compound & system & functional & remark & areal density of contacts from the film's Zr to the electrode's W [per nm²] & shortest length of contacts from the film's Zr to the electrode's W [Å] & mean length of contacts from the film's Zr to the electrode's W [Å] \\
\hline
shorted FeCAP made of (001)-oriented Pca21 ZrO₂ and W(110) electrodes & 8 cation planes thick, bcc W strained to fit the film, abrupt single-domain model, polarization counted from cubic fluorite, with 1/2 F added for each outermost cation at its top interface, polarized away from the top interface, at the interface that the polarization points away from & r²SCAN+rVV10 & not checked against measurements & 23.8 & 3.16 & 3.61 \\